At the HSE06 level, CdHCl3 (P21/m, no. 11) shows a calculated bandgap energy of 5.05 eV.
According to r2SCAN, the (102) surface of ThPd2Si2 (I4/mmm, no. 139) has a surface energy of 1.58 J m⁻².
At the r2SCAN level, the (150) surface of Nd2CuSn6 (Cmmm, no. 65) shows a work function φ of 3.74 eV.
According to r2SCAN, In2SnTe (P4/nmm, no. 129) has a net spin moment of 0.00 Bohr magnetons per atom.